Relaxed structures from a DFT study of Hg on Si's site in Si3N4 (P63/m)

They can include metastable forms, forms that only their symmetry keeps from distorting, and reference structures, such as a clean host or a free molecule. Many lattices were held, and may come from another functional. Learned potentials proposed many of the starting structures, and made any amorphous part.

A supercell with the defect (1 Hg, 96 N and 71 Si atoms), relaxed in HSE06:
168
Lattice="0 -13.173 0 11.4082 -6.5865 0 -3.8027 6.5865 11.6245" pbc="T T T"
N 0.067 -8.832 0.15
N 8.634 -15.386 0.72
Si 5.392 -14.701 0.735
Si 9.944 -14.263 0.685
N 5.227 -12.974 0.732
N 1.406 -11.221 0.72
Si -0.195 -10.619 0.681
Si 7.384 -10.473 0.742
N 4.877 -8.816 0.747
N 7.599 -8.768 0.723
Si 9.196 -8.129 0.748
Si 1.713 -8.046 0.686
Si 6.23 -7.74 0.715
N 1.42 -6.364 0.733
N 5.147 -4.634 0.724
Si 3.578 -3.911 0.724
N 3.803 -2.2 0.743
N 1.017 -2.132 0.745
Si 2.44 -1.152 0.743
N 8.992 -11.066 0.771
N 8.992 -6.413 0.76
N 6.187 -6.785 2.145
N 10.4 -17.561 2.15
Si 7.818 -15.849 2.189
N 6.236 -15.141 2.187
N 2.404 -13.382 2.195
N 10.01 -13.409 2.194
Si 5.194 -12.026 2.185
Si 2.225 -11.668 2.189
Si 9.816 -11.655 2.17
N 3.804 -10.993 2.17
N 6.585 -10.998 2.192
Si 4.024 -9.289 2.169
N 2.415 -8.573 2.155
N 10.037 -8.555 2.203
Si 1.38 -5.418 2.188
Si 8.976 -5.434 2.181
Si 6.006 -5.062 2.167
N 0 -4.391 2.179
N 2.771 -4.394 2.181
N 7.604 -4.389 2.195
Si 0.21 -2.67 2.188
N 0.004 -8.781 3.519
N 8.624 -15.358 3.643
Si 5.398 -14.689 3.64
Si 10.017 -14.337 3.636
N 5.222 -12.963 3.642
N 1.376 -11.204 3.624
N 8.976 -11.225 3.635
Si -0.202 -10.499 3.617
Si 7.399 -10.499 3.644
N 4.808 -8.769 3.609
N 7.6 -8.78 3.631
Si 1.593 -8.097 3.615
Si 9.192 -8.103 3.648
Si 6.21 -7.745 3.58
N 1.419 -6.378 3.629
N 9.038 -6.372 3.635
N 5.174 -4.601 3.61
Si 3.592 -3.901 3.628
N 1.009 -2.172 3.647
N 3.803 -2.187 3.639
Si 2.418 -1.157 3.646
N 6.167 -6.79 4.986
Si 5.191 -12.008 5.094
Si 2.21 -11.65 5.085
N 3.801 -10.977 5.062
N 6.591 -10.978 5.108
Si 4.011 -9.258 5.074
N 2.415 -8.564 5.06
N -1.386 -6.797 5.079
Si 1.381 -5.425 5.084
Si 8.995 -5.425 5.087
Si -1.595 -5.074 5.085
Si 6.007 -5.062 5.067
N -0.007 -4.393 5.085
N 2.771 -4.393 5.077
N 7.608 -4.395 5.097
Si 0.188 -2.676 5.093
Si 7.81 -2.675 5.098
N -1.401 -1.979 5.113
N 6.232 -1.958 5.089
N 2.374 -0.201 5.09
N -1.022 2.201 5.064
N 8.624 -15.307 6.532
N 5.254 -12.953 6.546
N 1.353 -11.216 6.527
N 8.975 -11.217 6.544
Si -0.22 -10.501 6.532
N 0.001 -8.788 6.497
N 4.81 -8.762 6.526
Si 1.589 -8.108 6.521
Si -1.365 -7.74 6.529
Si 6.208 -7.702 6.462
N 1.417 -6.382 6.529
N 9.079 -6.366 6.539
N 5.184 -4.47 6.474
Si 3.58 -3.87 6.52
N 3.777 -2.156 6.541
Si 5.388 -1.51 6.54
Si 2.384 -1.148 6.541
Si 7.398 -10.486 6.57
N 7.592 -8.768 6.604
Si 9.18 -8.089 6.573
N 0.975 -2.167 6.552
N 6.371 -6.528 7.607
N 3.767 -11.05 7.899
Si 6.053 -4.926 7.911
Si 5.183 -12.011 8.003
Si 3.973 -9.338 7.964
N 2.409 -8.577 7.963
N -1.362 -6.8 7.98
Si 1.397 -5.439 7.987
Si -1.582 -5.091 7.982
N 0.001 -4.406 7.991
N 2.796 -4.413 7.978
N 7.652 -4.292 8.01
Si 0.189 -2.695 8.007
Si 7.84 -2.599 8.002
N 6.232 -1.946 7.994
N 2.344 -0.224 7.993
Si -2.451 1.172 7.989
Si 2.182 1.492 7.978
N -1.024 2.181 7.989
N 6.61 -10.963 8.054
N -1.439 -2.005 8.061
Hg 5.968 -7.528 9.34
N 4.683 -9.121 9.448
N 0.013 -8.789 9.439
Si 1.613 -8.129 9.439
Si -1.34 -7.727 9.445
N 1.44 -6.395 9.44
N -2.411 -4.683 9.445
N 5.214 -4.559 9.42
Si 3.609 -3.915 9.433
N 1.051 -2.225 9.426
N 3.803 -2.199 9.443
Si 5.387 -1.524 9.445
Si 2.42 -1.173 9.428
N 5.172 0.194 9.441
N 1.363 1.956 9.438
Si -0.216 2.673 9.438
N -2.414 0.212 9.456
N -2.778 4.503 9.452
Si 7.41 -10.591 9.555
Si -2.138 -1.487 9.562
N 7.802 -8.943 10.223
N 6.574 -11.159 10.93
Si 3.96 -9.362 10.912
N 2.41 -8.581 10.918
N -1.354 -6.797 10.911
Si 1.416 -5.452 10.896
Si -1.542 -5.087 10.893
Si 6.032 -4.925 10.933
N 0.034 -4.402 10.895
N 2.808 -4.42 10.898
N 7.635 -4.293 10.894
Si 0.306 -2.702 10.903
Si 7.836 -2.598 10.9
N -1.18 -1.853 10.933
N 6.231 -1.942 10.904
N 2.345 -0.24 10.88
Si 5.12 1.085 10.919
Si -2.458 1.193 10.899
Si 2.161 1.477 10.899
N -1.028 2.182 10.893
N 3.747 -11.07 10.987
N 6.261 -6.544 11.159
